crystal; space group; system; theory; remark; result
β-indium(I) chloride; -; neutral H interstitial (H_i), 24-atom cell; DFT (PBE); doubtful; calculated widest gap near the Fermi level 0.333 eV
TiSiC2; R3m; In substituting for Si (In_Si), 1 in 7; DFT-LDA; -; "calculated widest gap near the Fermi level 1.261 eV; calculated gap between filled and empty levels 0.000 eV"
GaAlAsSb; Pmm2; neutral Ga on the Al site (Ga_Al), 32-atom cell; HSE06@PBE; -; "calculated widest gap near the Fermi level 0.632 eV; calculated gap between filled and empty levels 0.632 eV"
W4S3Se3Te2; P3m1; -; vdW-DF-cx; -; "calculated widest gap near the Fermi level 0.369 eV; calculated gap between filled and empty levels 0.369 eV"